* TaRu2RhAl2 (P4mm): r2SCAN ab-plane electron-phonon resistivity at 300 K 25.76 uOhm cm, ρph(300 K) along c 54.26 uOhm cm, electron-phonon coupling parameter 0.559, electron mean free path at 300 K 14.51 nm
* Au2AgIn (P4/mmm): LDA formation enthalpy -0.1 eV atom⁻¹
* RbTaSI4 (C2): DD-r2SCANH computed smallest valence-to-conduction band gap at the same k-point 2.777 eV
* GaInAsSb (Pmm2): r2SCAN mass density 5.512 g cm⁻³, mean distance to the closest neighbouring atom 2.591 Å, a-axis lattice constant 4.301 Å, unit-cell parameter b 4.339 Å, c lattice constant 6.154 Å, average distance from the In site to its 4 nearest neighbors 2.721 Å
* Al2BPAs2 (P3m1), at 12 GPa: PBEsol atomic volume 17 Å³ per atom
* Zr2ZnN (Cmcm): r2SCAN formation enthalpy -1.2 eV atom⁻¹
* WNiIrRh (I-4m2): PET-OMat-S (machine-learned potential) (remark: without LO-TO splitting) top zone-centre optical mode 220 1/cm
* Ti4SnC2Se (P-6m2), on the lattice of Zr4SnC2Se: r2SCAN (remark: doubtful) ρph(300 K) along c 277.5 uOhm cm
* InGa4P3As2 (I-4m2): mBEEF me* 0.09 m_0
* VZrTaO6 (P42nm): r2SCAN (remark: doubtful) maximum site-projected spin moment 1.635 μB
* CdZn3Se2Te2 (Cm), +1.2% biaxial strain in the (001) plane: PET-MAD-S 1.6+D3(BJ) (machine-learned potential) softest optical mode frequency at q = 0 (negative if unstable) 38.84 1/cm
* TaPd2Pt (P4/mmm): r2SCAN computed band-gap energy 0.0 eV
* TiP2O6F2 (P-3m1), +1.5% biaxial strain in the (0001) plane: HSE06+D3 atomic volume 13 Å³ per atom
* GeBi4Te7 (P-3m1), -2% biaxial strain in the (0001) plane: M06 computed smallest valence-to-conduction band gap at the same k-point 1.857 eV; vs measured: unstrained GeBi4Te7 (P-3m1): band gap = 0.21 eV (electrical resistivity)
* SrGaP (P3m1): PBEsol incompressibility 49 GPa
* Na2CdGeS4 (I-4): PBEsol (remark: without LO-TO splitting) top zone-centre optical mode 382 1/cm
* Sn3Pb3S2Se4 (C2), -1% biaxial strain in the (010) plane: HSE06 computed smallest valence-to-conduction band gap at the same k-point 0.258 eV
* InAl2P2As (I-4m2): PET-OMAD-S (machine-learned potential) (remark: without LO-TO splitting) top zone-centre optical mode 413 1/cm
* Pd2B (Pnnm): SCAN density of states N(E) averaged over approximately EF ± 0.2 eV 0.257 states/eV per atom
* AgAu5Cd2 (I4/mmm), on the lattice of AgAu5In2: PET-MAD-S 1.6 (machine-learned potential) softest optical mode frequency at q = 0 (negative if unstable) 43.69 1/cm
* MgZnSn2O6 (Imm2): PBEsol (remark: doubtful) ε(0) 9
* CaIn2PbCl6 (R3): PBEsol (remark: without LO-TO splitting) top zone-centre optical mode 242 1/cm
* Al3GaP2Sb2 (C2): HSE06 maximum phonon frequency at Γ (simulation cell) 426.5 1/cm, energy of mixing ΔE_mix (reference states: Al2PSb and Ga2PSb, both in space group I-42d) 1.969 meV/atom
* Cd4SeTe3 (Cmmm): HSE06 formation enthalpy -0.4 eV atom⁻¹